{"formula": "α-cristobalite SiO2(101) slab with 4.9 Si-H terminations per nm² of surface", "case": "reaction Si-H* + Ru(tmm)(CO)3 → Si-Ru(CO)3(tmm·H)* (Ru(tmm)(CO)3 = tricarbonyl(trimethylenemethane)ruthenium), A = 1.63 nm², P = 10 Pa", "xc": "transition-state theory on rev-vdW-DF2//r2SCAN+rVV10", "remark": "this method missed its lab check on sticking probabilities; with estimated vibrations", "log10 of the net rate per site in s⁻¹, ignoring competing reactions (150 °C)": -25.5, "log10 of the net rate per site in s⁻¹, ignoring competing reactions (250 °C)": -20.5, "log10 of the net rate per site in s⁻¹, ignoring competing reactions (350 °C)": -17.0, "log10 of the net rate per site in s⁻¹, ignoring competing reactions (450 °C)": -14.5}
{"formula": "bare RuAl(110)", "case": "Cl atom (bonded to Si, and to Ru of the surface; one of 4 alike) of intact adsorbed Si2Cl6, coverage 1.00 per nm²", "xc": "RPBE ΔSCF on r2SCAN+rVV10 geometries", "remark": "its lab check passed, but had no case like this; at best metastable, as a reacted form is lower", "core-level Cl 2p3/2 binding energy (from the Fermi level, calibrated to one measured line) [eV]": 200.49}
{"formula": "splitting of chemisorbed SiI4 into adsorbed SiI3 and an iodine adatom on Si-terminated C54-type TiSi2(111)", "xc": "r2SCAN+rVV10//rev-vdW-DF2", "remark": "not checked against measurements", "reaction energy (each species adsorbed separately) [eV]": -1.25}
{"formula": "amorphous mixed oxide of indium, gallium and zinc in the atomic proportions 2:1:2", "case": "quenched, defect-free, sample ID 3", "xc": "r2SCAN ΔSCF", "remark": "such values missed their lab check; a learned potential made the glass", "change in the mean binding-energy difference O 1s less In 3d (relative to crystalline In2O3) [eV]": 0.08, "change in the mean binding-energy difference O 1s less Ga 2p (relative to crystalline β-Ga2O3) [eV]": -0.27, "change in the mean binding-energy difference O 1s less Zn 2p (relative to crystalline ZnO) [eV]": -0.33}
{"formula": "amorphous In-Ga-O with In:Ga = 3:1", "case": "O atom (bonded to 4 Ga; 3.19 Å from the defect) at interstitial H (charge +1; as a hydroxyl; nearest metals In at 2.4 Å, Ga at 2.6 Å, In at 2.7 Å, In at 2.9 Å and Ga at 3.2 Å)", "xc": "r²SCAN", "remark": "not checked against measurements; a learned potential made the glass; without the cell's charged background, about 0.2 eV higher per unit of positive charge; with the core hole its sign may differ", "initial-state O 1s binding-energy shift (relative to its element's mean in the defect-free film) [eV]": 0.73, "initial-state O 1s binding-energy shift (relative to the same atom without the defect) [eV]": 0.08}
{"formula": "amorphous mixed oxide of indium, gallium and zinc in the atomic proportions 2:2:1", "case": "In atom (with a share of the trapped electrons; neighbours O at 2.19, 2.28, 2.39 and 2.47 Å; nearest metal In at 2.80 Å; 2.52 Å from the defect) at interstitial H (charge -1; as a hydroxyl; nearest metals Zn at 2.2 Å, In at 2.5 Å, In at 2.6 Å, Ga at 2.7 Å and Zn at 2.7 Å)", "xc": "r²SCAN", "remark": "such values missed their lab check, which had only other elements; a learned potential made the glass; metals trap two of the electrons, and in HSE06 such forms are almost never as stable as charge +1; includes a lasting rearrangement of the glass; the sign means little, as η is near 1", "quadrupole coupling C_Q of ¹¹⁵In [MHz]": 279, "field-gradient asymmetry η": 0.89}
{"formula": "H-saturated Si(110) (one H bonded to each top Si atom) after 9.6 H per nm² has been adsorbed", "case": "reaction 1/2 H2(g) → H(surface), 1.25 nm² slab cell", "xc": "rev-vdW-DF2//r2SCAN+rVV10", "remark": "r2SCAN+rVV10 missed its lab check on metals; a rebuilt layer, which a real surface needn't reach", "mean reaction energy (from zero up to this coverage) [eV]": 0.10, "mean reaction energy (from 6.4 per nm² up to this coverage) [eV]": 0.17}
{"formula": "gas-phase dissociative ionization e⁻ + guan → (CH3)2CHNCNCH(CH3)2 + NMe2⁺ + 2 e⁻", "case": "parent molecule: the neutral radical of the N,N'-diisopropyl-2-dimethylamidoguanidinato ligand", "xc": "r2SCAN-D4//ωB97X-D3(BJ)", "remark": "not checked against measurements; a ground state's spin is unsure; the ion is taken intact, though it has a lower isomer", "thermochemical threshold energy at 0 K [eV]": 9.28}
{"formula": "Pca2₁ HfO2 with 6.25% Sc on cation sites, compensated by vacancies on 1.56% of O sites", "case": "(001)-oriented film, ε = 0% (biaxial), one Hf30Sc2O63 special quasirandom structure, monodomain, x1 along the long cell axis, x3 along P referenced to fluorite", "xc": "r2SCAN+rVV10", "clamped-ion piezoelectric constant e33 [C/m²]": 0.59, "internal-strain part of the piezoelectric constant e33 [C/m²]": -1.83, "clamped-ion elastic constant C33 [GPa]": 449}
{"formula": "CH2C(O)CHC(O)CHO on the (111) surface of copper", "xc": "rev-vdW-DF2", "remark": "some starts fell apart, so it may be short-lived", "shortest bond from adsorbate C to surface Cu [Å]": 2.16, "shortest bond from adsorbate O to surface Cu [Å]": 2.00, "longest C-C bond length within the adsorbate [Å]": 1.48, "longest C-O bond length within the adsorbate [Å]": 1.33}
{"formula": "clean Pt(111) surface", "case": "surface Pt atom (bonded to 9 Pt, and to Ru of the adsorbate; level with the adsorbate-free surface's top heavy atom) beside the adsorbed product of the step Ru(dmbd)(CO)3 → Ru(dmbd)(CO)2* + CO* (dmbd = 2,3-dimethylbutadiene), 0.94 nm⁻² coverage", "xc": "r2SCAN on r2SCAN+rVV10 geometries", "remark": "the program warned about the relaxation's electronic state; the product may have lower forms", "Bader charge of Pt (ground state) [e]": -0.15, "Bader charge of Pt (with the core hole, counting its charge) [e]": -0.09}
{"formula": "gas-phase reaction W(OEt)5 → W(OEt)4 + OEt", "xc": "a collision-limit estimate on PBE0-D3(BJ)", "remark": "not checked against measurements", "log10 of an upper bound on the high-pressure rate constant in s⁻¹ (200 °C)": -14.1, "log10 of an upper bound on the high-pressure rate constant in s⁻¹ (300 °C)": -8.2, "log10 of an upper bound on the high-pressure rate constant in s⁻¹ (400 °C)": -4.0}
{"formula": "wurtzite GaN", "sg": "P63mc", "case": "Au on Ga's site", "xc": "r²SCAN", "remark": "this charge state isn't settled", "distance from the Au atom to its nearest neighbour, N (charge 0) [Å]": 2.12, "displacement of the Au atom from the lattice site (charge 0) [Å]": 0.22}
{"formula": "electron-induced dipolar dissociation of gaseous SiOCl2 into Cl⁻ and SiOCl⁺", "xc": "ωB97M-V//ωB97X-D3(BJ)", "remark": "not checked against measurements", "thermochemical threshold energy at 0 K [eV]": 10.03}
{"formula": "reaction Si2H6* → 2 SiH3* on Si-terminated tetragonal MoSi2(112) precovered with 12.1 O per nm²", "case": "slab cell with a surface area of 1.24 nm²", "xc": "rev-vdW-DF2", "remark": "this method missed its lab check on clean surfaces' barriers; the layer has a lower arrangement that the search missed; the surface itself rearranges; the layer rearranges into a lower form than its reference; may include a further rebuilding of the surface; only an estimate, as no saddle converged", "energy of the transition state relative to the gas-phase reactant [eV]": 1.49}
{"formula": "surface reaction SiHN(CH3)2(a) → N(CH3)2(a) + SiH(a) on Si-terminated MnP-structured RhSi(011) (axes b < a < c)", "xc": "harmonic transition-state theory on optB88-vdW//rev-vdW-DF2", "remark": "the same calculation in rev-vdW-DF2 missed its lab check on barriers", "log10 of the forward rate constant in s⁻¹ (200 °C)": 7.8, "log10 of the forward rate constant in s⁻¹ (300 °C)": 8.8, "log10 of the forward rate constant in s⁻¹ (400 °C)": 9.6, "log10 of the backward rate constant in s⁻¹ (300 °C, per site at unit coverages)": 11.5}
{"formula": "freestanding HfO2 membrane with (110) faces and 4 cation layers, derived from the centrosymmetric Pbcn polymorph", "case": "orientation given for a 4.9 × 5.7 × 5.2 Å bulk cell, each surface carrying 2 adsorbed H2O per 39 Å²", "xc": "r2SCAN+rVV10", "remark": "not checked against measurements", "mean cation Bader charge in cation layer 1 (counted from the surface, mean of both faces) [e]": 2.67, "mean cation Bader charge in cation layer 2 (counted from the surface, mean of both faces) [e]": 2.67}
{"formula": "aqueous cleavage of the Si-Si bond of SiH(OH)-SiH2 in the ring SiH(OH)(SiH2)3 (a cluster model of amorphous silicon) by HF", "case": "with 3 extra explicit water molecules and 1 M etchant, via an associative route", "xc": "r2SCAN-D4/SMD//B3LYP-D4", "remark": "this method missed its lab check", "Gibbs energy barrier at 25 °C (largest rise from the reactants or any minimum reached first) [kJ/mol]": 50.6, "log10 of the Eyring rate per bond in s⁻¹ (25 °C, 1 mol/L of etchant)": 3.9}
{"formula": "product complex of the gas-phase ligand exchange Pt(MeCp)(CH3)3 + BH3 → PtH(MeCp)(CH3)2 + BH2CH3", "case": "multiplicity = 1", "xc": "ωB97X-D3(BJ)", "B-C distance (bond that the reaction forms) [Å]": 1.59, "B-C Mayer bond order (bond that the reaction forms)": 1.12}
{"formula": "amorphous mixed oxide of indium, gallium and zinc in the atomic proportions 5:1:3", "case": "In atom (bonded to 4 O; to 5 O without the defect; 1.93 Å from the defect) at an O vacancy (charge 0; the missing O was bonded to 3 In and 1 Zn; nearest metals In at 1.7 Å, In at 1.9 Å, Zn at 2.2 Å, In at 2.7 Å and In at 3.5 Å)", "xc": "LAK on r2SCAN geometries", "remark": "such values missed their lab check, which had only other elements; a learned potential made the glass", "quadrupole coupling C_Q of ¹¹⁵In [MHz]": 219}
{"formula": "vacuum-separated ZrO2 (101) slab containing 5 cation planes and constructed from the tetragonal structure (space group P42/nmc)", "case": "orientation given for a 3.6 × 3.6 × 5.2 Å bulk cell, each surface carrying 4 adsorbed H2O per 45 Å²", "xc": "r2SCAN+rVV10", "remark": "the same calculation in HSE06 missed its lab check; sensitive to the arrangement of H; the k-mesh can miss a band edge", "ionisation energy (from the bulk band edge, mean of both faces) [eV]": 5.87}
{"formula": "amorphous In-Ga-Zn oxide (In:Ga:Zn = 1:3:6)", "case": "Zn atom (neighbours O at 1.90, 1.93 and 2.08 Å; H at 1.68 Å; nearest metal Ga at 3.05 Å; 1.68 Å from the defect) at an O vacancy holding one H (charge -1; as H on metal; the missing O was bonded to 2 Ga and 2 Zn; nearest metals Ga at 1.3 Å, Zn at 1.8 Å, Zn at 2.0 Å, Zn at 3.1 Å and Ga at 3.6 Å)", "xc": "HSE06 ΔSCF on r2SCAN geometries", "remark": "not checked against measurements; a learned potential made the glass; metals trap two of the electrons, and in HSE06 such forms are almost never as stable as charge +1; includes a lasting rearrangement of the glass; without the cell's charged background, about 0.2 eV higher per unit of positive charge", "core-level Zn 2p binding-energy shift (relative to its element's mean in the defect-free film) [eV]": -0.36}
{"formula": "Li + B system (two neutral atoms in free space)", "case": "lowest-lying state found, measured from the free-atom dissociation limit", "xc": "scalar-relativistic r2SCAN", "remark": "not checked against measurements", "interaction energy (1.2 Å apart) [eV]": 3.410, "interaction energy (1.3 Å apart) [eV]": 1.970, "interaction energy (1.4 Å apart) [eV]": 0.900, "interaction energy (1.5 Å apart) [eV]": 0.134, "interaction energy (1.6 Å apart) [eV]": -0.388, "interaction energy (1.8 Å apart) [eV]": -1.117}
{"formula": "the gas-phase dissociative electron attachment e⁻ + Sn(allyl)Cl3 → SnCl3 + allyl⁻", "xc": "ωB97M-V//ωB97X-D3(BJ)", "remark": "not checked against measurements", "thermochemical threshold energy at 0 K [eV]": 1.75}
{"formula": "amorphous mixed oxide of indium, gallium and zinc in the atomic proportions 1:2:1", "case": "Ga atom (neighbours O at 1.84, 1.84 and 1.86 Å; H at 1.66 Å; nearest metal In at 3.01 Å; 1.66 Å from the defect) at an O vacancy holding one H (charge +1; as H on metal; the missing O was bonded to 1 In, 1 Ga and 1 Zn; nearest metals Ga at 1.8 Å, In at 2.1 Å, Zn at 2.5 Å, Ga at 2.8 Å and Zn at 3.4 Å)", "xc": "r2SCAN ΔSCF", "remark": "not checked against measurements; a learned potential made the glass; without the cell's charged background, about 0.2 eV higher per unit of positive charge", "core-level Ga 2p binding-energy shift (relative to its element's mean in the defect-free film) [eV]": 0.07}
{"formula": "RuCp2 adsorbed on a free monolayer of MoS2, with one top S in 16 missing", "case": "adsorbed as the whole molecule, 0.72 per square nanometre", "xc": "r2SCAN+rVV10", "remark": "not checked against measurements; the gap nearly closes, so it's sensitive to the cell and method", "adsorption energy (negative if bound) [eV]": -0.55}
{"formula": "reduced-density amorphous InGaZnO4 (ρ = 5.24 g cm⁻³)", "case": "Ga atom (bonded to 4 O; 3.70 Å from the defect) at an O vacancy holding one H (charge -1; as H on metal; the missing O was bonded to 1 In and 2 Zn; nearest metals Zn at 1.9 Å, In at 2.4 Å, Zn at 2.8 Å, Ga at 3.2 Å and Ga at 3.4 Å)", "xc": "r²SCAN", "remark": "such values missed their lab check; a learned potential made the glass; metals trap two of the electrons, and in HSE06 such forms are almost never as stable as charge +1", "quadrupole coupling C_Q of ⁷¹Ga [MHz]": 13.4, "field-gradient asymmetry η": 0.83}
{"formula": "wurtzite GaN with Yb on 16.7% of the cation sites", "case": "stress-free, one quasi-random Ga40Yb8N48 cell", "xc": "r2SCAN+rVV10", "remark": "not checked against measurements", "static permittivity perpendicular to c (at fixed strain)": 10.15, "static permittivity along c (at fixed strain)": 11.88}
{"formula": "the reaction Ru(tmm)(CO)3* → Ru(CH2C(CH)CH2)(CO)3* + H* on Ru(10-15)", "case": "tmm: trimethylenemethane", "xc": "harmonic transition-state theory on rev-vdW-DF2", "remark": "this method missed its lab check on barriers; it probably has a faster way to split", "log10 of the forward rate constant in s⁻¹ (200 °C)": 7.5, "log10 of the forward rate constant in s⁻¹ (300 °C)": 8.6, "log10 of the forward rate constant in s⁻¹ (400 °C)": 9.3, "log10 of the backward rate constant in s⁻¹ (300 °C, per site at unit coverages)": 1.3, "log10 of the reaction probability per collision from the gas (300 °C)": 0.0}
{"formula": "diamond-cubic germanium", "sg": "Fd-3m", "case": "As_Ge–P_Ge, most stable geometry for each charge state", "xc": "HSE06", "remark": "the pair may not be bound; a charge isn't stable at this strain", "change in formation energy at +2% biaxial strain in the (001) plane in the most favourable orientation (charge +2, Fermi level at the valence band top) [meV]": 345}
{"formula": "In2O3 in the amorphous state", "case": "O atom (bonded to 4 In; 3.43 Å from the defect) at an O vacancy (charge +2; the missing O was bonded to 4 In; nearest metals In at 2.0 Å, In at 2.4 Å, In at 2.5 Å, In at 2.7 Å and In at 3.2 Å)", "xc": "HSE06 on r2SCAN geometries", "remark": "such values missed their lab check; a learned potential made the glass; includes a lasting rearrangement of the glass", "quadrupole coupling C_Q of ¹⁷O [MHz]": -2.44}
{"formula": "aqueous conversion of [HfF2(OH)3(H2O)]⁻ (octahedral, singlet) to [HfF2(OH)3(H2O)2]⁻ (pentagonal bipyramidal, singlet)", "case": "equation balanced using liquid H2O", "xc": "LC-ωPBE-D3(BJ)/SMD//B3LYP-D4 with no outer waters", "remark": "not checked against measurements", "standard Gibbs energy change at 25 °C [kJ/mol]": 36.5}